When PbSnSSe (No. 160) is calculated with LDA, the minimum optical phonon frequency ω$_{min}$ at the Γ point (imaginary modes negative) is 29.92 1/cm.
When Sc$_{6}$TeSe$_{12}$ (No. 148) is calculated with rev-vdW-DF2, the average DOS within approximately ±0.4 eV of the Fermi level is 0.241 states/eV per atom.
We ran r²SCAN+rVV10 on GeSb$_{2}$Se$_{4}$ (No. 166) (1.5 GPa) and found that its ΔV/V is -3.395 %.
We ran MS1 on MgIn$_{2}$GeN$_{4}$ (No. 121) (biaxial ε$_{∥}$ = -1.5%, (100) plane) and found that its strain energy per atom is 4.375 meV per atom and its ⟨σ$_{∥}$⟩ (tension positive) is -3.086 GPa.
We ran GGA-PBEsol on WPtAg (No. 129) (biaxial ε$_{∥}$ = +2.4%, (001) plane) (remark: without LO-TO splitting) and found that its highest optical phonon frequency at Γ is 215 1/cm.
When RbAlAsH (No. 156) is calculated with MS2, the volume is 23.1 Å³ per atom.
When NbWSiC3 (P3m1) is calculated with PET-OMat-S (machine-learned potential), the B$_{0}$ is 201 GPa.
When NbMo$_{2}$Al$_{9}$ (No. 69) is calculated with WC, the volume is 15.2 Å³ per atom.
When ordered CuS$_{0.5}$Te$_{0.5}$ (No. 160) is calculated with vdW-DF-C09, the volume is 20.8 Å³ per atom.
When CsKAuP (No. 11) (2 GPa) is calculated with GGA-PBEsol (remark: doubtful), the average electronic part of the relative permittivity is 7.984 and the isotropically averaged refractive index n(λ → ∞) is 2.825.
When YSc$_{3}$P$_{4}$ (No. 221) is calculated with r²SCAN, the calculated band-gap energy is 0.00 eV.
When WVIr$_{2}$ (No. 123) is calculated with GGA-PBEsol, the volume is 14.1 Å³ per atom.